r2SCAN-D4//ωB97X-D3(BJ) run on gas-phase dissociative attachment (e + Nb(SiH3)Cl4 → SiH3⁻ + NbCl4) (remark: not checked against measurements) finished: minimum energy thermochemically required for the reaction at 0 K = 0.10 eV
rev-vdW-DF2 run on isolated Sb atom on defective free-standing ML 1H-NbS2 (one V_S, upper S sublayer), where it lands from below finished: Q_B(Sb) = 0.16 e, Sb magnetic moment (Hirshfeld) = 0.00 Bohr magnetons, M_tot = 0 Bohr magnetons, shortest Sb–Nb interatomic distance = 2.98 angstrom
r2SCAN+rVV10 run on hydroxylated α-Al2O3(0001), with 15.3 bridging OH per nm², surface O atom (bonded to H and 2 Al, and to Hf of the adsorbate; donating 2 H bonds to O; level with the adsorbate-free surface's top heavy atom; one of 3 alike) beside intact adsorbed HfBr4, coverage 0.73 per nm² finished: bond distance R(O–H) = 0.99 angstrom, shortest O–Al bond length = 1.91 angstrom, longest O–Al bond length = 2.01 angstrom, substrate–adsorbate bond distance d(O–Hf) = 2.25 angstrom, closest H···O contact among donated hydrogen bonds = 2.01 angstrom
r²SCAN run on 4H-silicon carbide, defect pair of B replacing Si and P replacing Si, 4H polytype, charge 0, on the Si site with 4 C at 1.89 to 1.90 Å and the Si site with 4 C at 1.88 to 1.89 Å, atom: P with 4 C at 1.82 to 1.84 Å, part of the defect finished: ground-state partial charge on phosphorus from Bader analysis = 2.26 e
r2SCAN+rVV10 run on parallel bilayer of MoS2 with its upper layer shifted 5/12 of the cell's long diagonal from AbA AbA stacking, at -4% biaxial strain, sites lettered from the bottom, anions in capitals, AbA BcB is at 1/3 (remark: not checked against measurements) finished: stacking energy relative to AbA BcB = 6.88 meV per unit cell, distance from the top atomic plane of the lower layer to the bottom atomic plane of the upper layer = 3.223 angstrom, ΔV (top vacuum − bottom vacuum) = -26.6 mV
r²SCAN run on amorphous oxide with a metal composition of In:Ga:Zn = 1:4:1, Ga atom (bonded to 4 O; 2.55 Å from the defect) at interstitial H (charge -1; as a hydroxyl; nearest metals Ga at 2.4 Å, In at 2.4 Å, Ga at 2.6 Å, Ga at 2.7 Å and Ga at 3.3 Å) (remark: not checked against measurements; a learned potential made the glass; metals trap two of the electrons, and in HSE06 such forms are almost never as stable as charge +1; includes a lasting rearrangement of the glass; without the cell's charged background, about 0.2 eV higher per unit of positive charge; with the core hole its sign may differ) finished: Ga 1s binding energy shift in the initial-state approximation, relative to the Ga mean in the pristine film = -0.34 eV, initial-state Ga 1s core-level binding energy shift relative to the same atom in the defect-free structure = -0.30 eV
ωB97M-V/SMD//B3LYP-D4 with 12 explicit outer waters run on aqueous-phase [MoO(OH)3(H2O)], trigonal bipyramidal, doublet finished: mean total intrinsic atomic orbital (IAO) charge of the outer-shell waters = 0.03 e
RPA+rSE@PBEsol//r2SCAN+rVV10 run on pyridine adsorbed on Si0.5Ge0.5(100)-(2×1), with one H on each dimer atom, coverage 0.82 per nm², intact (remark: not checked against measurements; one random arrangement of the alloy) finished: adsorption energy E_ads (negative = exothermic) = -0.33 eV